{"formula": "YHfPt₄Ga₂ intermetallic", "sg": "P6̄m2, #187", "case": "(112̄0)-oriented surface, 4.3 Å thick", "xc": "HISS", "remark": "doubtful: it includes the strain energy of another functional's geometry", "γ_surf [J m⁻²]": 1.68}
{"formula": "Sn2Ge2SeTe3", "sg": "Pm", "xc": "DFT-LDA", "theoretical energy gap [eV]": 0.35}
{"formula": "Pt₃Cu₂ intermetallic", "sg": "R3̄m, #166", "case": "(101̄1)-oriented surface, 9.4 Å thick", "xc": "r²SCAN", "γ_surf [J m⁻²]": 2.04}
{"formula": "Nd₂Cu₂Cd intermetallic", "sg": "Cmmm, #65", "xc": "PBEsol+U", "magnetic moment [μ_B/atom]": 1.37}
{"formula": "GaBPSb", "sg": "P3m1, #156", "case": "neutral V_Sb, 36-atom supercell", "xc": "PBEsol+D3", "M_tot per cell [μB]": 0.905, "maximum atom-resolved spin moment [μB]": 0.191}
{"formula": "Mg2Au4AgAl", "sg": "R-3m", "xc": "EAM (force field)", "remark": "without LO-TO splitting", "top zone-centre optical mode [cm^-1]": 291}
{"formula": "strontium ruthenium iron oxide Sr₂RuFeO₆", "sg": "C2/m, #12", "case": "neutral V_Sr, 40-atom supercell, referenced to the pure elements", "xc": "GGA-PBEsol", "remark": "doubtful", "formation enthalpy [eV]": 6.31}
{"formula": "HfZr3Co4Ni4In4", "sg": "P-43m", "xc": "BEEF-vdW", "theoretical energy gap [eV]": 0.00}
{"formula": "ScNiCu intermetallic", "sg": "I4mm, #107", "xc": "GGA-PBEsol", "formation energy from the elements [eV per atom]": -0.29}
{"formula": "ordered PdIn₀.₇₅Al₀.₂₅", "sg": "P4/mmm, #123", "case": "neutral Pd_In (next to 1 Al, 5 In and 8 Pd), 32-atom supercell", "xc": "HSE", "DOS within ~0.4 eV of EF [states/eV per atom]": 0.282}
{"formula": "Al₂Ga₃As₂Sb₃", "sg": "I4̄m2, #119", "xc": "r²SCAN", "hole effective mass (harmonic mean over directions) [m₀]": 0.119}
{"formula": "Al₄GaP₄As", "sg": "Cm, #8", "case": "neutral Al_P (site 2 of 4), 30-atom supercell, referenced to the pure elements", "xc": "SevenNet-0 (machine-learned potential)", "formation enthalpy [eV]": 2.83}
{"formula": "CaHfCu₄Al₂ intermetallic", "sg": "P6̄m2, #187", "case": "Mo_Hf, 1 out of 4", "xc": "r2SCAN+SOC", "DOS within ~0.4 eV of EF [states/eV per atom]": 0.395}
{"formula": "HgAg₂SiOTe₂Se", "sg": "Cm, #8", "xc": "GGA-PBEsol", "volume [Å³ per atom]": 26.1}
{"formula": "rubidium silver chromium chloride Rb₂AgCrCl₆", "sg": "Fm3̄m, #225", "case": "neutral V_Ag, 40-atom supercell, referenced to the pure elements", "xc": "r2SCAN+rVV10", "formation enthalpy [eV]": 1.37}
{"formula": "ordered Zr₀.₅Ti₀.₅Se₂", "sg": "P2/m, #10", "case": "Bi_Se (next to 2 Ti and 1 Zr), 1 out of 16", "xc": "r2SCAN+D3(BJ)", "a-axis lattice constant [Å]": 6.099, "b [Å]": 3.680, "lattice parameter c [Å]": 6.364, "doped-site bond distance d_avg, averaged over the 3 nearest neighbours [Å]": 2.949, "ΔV/V (per-atom volumes) [%]": 0.565}
{"formula": "Ru2AlSi", "sg": "P4/mmm", "case": "Cu substituting for Ru, 1 in 16", "xc": "GGA-PBEsol", "remark": "doubtful", "substitution energy [eV]": 0.94}
{"formula": "La₂PtAl₃ intermetallic", "sg": "R3̄m, #166", "case": "Sn_Al, 1 out of 12", "xc": "r²SCAN", "a-axis lattice constant [Å]": 5.710, "lattice parameter c [Å]": 13.67, "doped-site bond distance d_avg, averaged over the 6 nearest neighbours [Å]": 2.958, "ΔV/V (per-atom volumes) [%]": 1.661}
{"formula": "Sn2Ge9Si", "sg": "P3m1", "case": "Ga substituting for Ge (site 7 of 9), 1 in 36", "xc": "optB88-vdW", "remark": "doubtful: it includes the strain energy of another functional's geometry", "substitution energy [eV]": 0.11}
{"formula": "TiZrGe₂O₈", "sg": "Cmm2, #35", "xc": "HSE", "theoretical direct gap Eg,dir [eV]": 3.621}
{"formula": "calcium indium bromide CaInBr₃", "case": "slab model of the (010) surface, t ≈ 14 Å, outermost In atoms replaced with Ag", "xc": "GGA-PBEsol", "electron affinity χ [eV]": 3.23}
{"formula": "Sr2Ir2GaSi", "sg": "P4mm", "case": "neutral Ir vacancy, 24-atom cell, from the pure elements", "xc": "AM05", "remark": "doubtful: it includes the strain energy of another functional's geometry", "formation enthalpy [eV]": 1.76}
{"formula": "titanium molybdenum germanide TiMoGe₄", "sg": "C2/m, #12", "xc": "HSE", "DOS within ~0.4 eV of EF [states/eV per atom]": 0.282}
{"formula": "Zr₆Mn₇ intermetallic", "sg": "R3̄m, #166", "case": "(101̄1)-oriented surface, 12.5 Å thick", "xc": "HISS", "workfunction [eV]": 3.33}
{"formula": "CrMnAl₂ intermetallic", "sg": "P4mm, #99", "case": "(110)-oriented surface, 6.1 Å thick", "xc": "r2SCAN+rVV10", "DOS within ~0.2 eV of EF [states/eV per atom]": 0.324}
{"formula": "ZrGeSeTe₃", "sg": "Cmc2₁, #36", "xc": "HSE06+D3(BJ)", "theoretical widest gap in the density of states around EF [eV]": 0.952, "theoretical energy gap between occupied and unoccupied states [eV]": 0.952}
{"formula": "Ge₂Bi₂S₅", "sg": "P3̄m1, #164", "xc": "rVV10", "isotropic shear modulus μ (Hill approximation) [GPa]": 27.24, "isotropic Young's modulus in the Voigt–Reuss–Hill (VRH) scheme [GPa]": 67.66, "C11 [GPa]": 99.50, "C12 [GPa]": 26.94, "C13 [GPa]": 25.55}
{"formula": "CdHgSe2", "sg": "C2/c", "xc": "GGA-PBEsol", "volume [Å³ per atom]": 25.8}
{"formula": "Sn6Ge5Si", "sg": "P3m1", "case": "neutral Ge vacancy (site 1 of 5), 36-atom cell, from the pure elements", "xc": "GGA-PBEsol", "formation enthalpy [eV]": 0.19}
{"formula": "Cu₇Zn intermetallic", "sg": "Fm3̄m, #225", "xc": "r2SCAN+D3(BJ)-ATM", "DOS within ~0.4 eV of EF [states/eV per atom]": 0.276}
{"formula": "HfAuAg intermetallic", "sg": "P4/nmm, #129", "case": "neutral V_Ag, 24-atom supercell", "xc": "HSE", "DOS within ~0.4 eV of EF [states/eV per atom]": 0.356}
{"formula": "TlNa₂SbI₆", "sg": "R3, #146", "case": "neutral V_I (site 2 of 2), 30-atom supercell", "xc": "HSE", "theoretical widest gap in the density of states around EF [eV]": 1.537, "theoretical energy gap between occupied and unoccupied states [eV]": 1.537, "M_tot per cell [μB]": 1, "maximum atom-resolved spin moment [μB]": 0.544}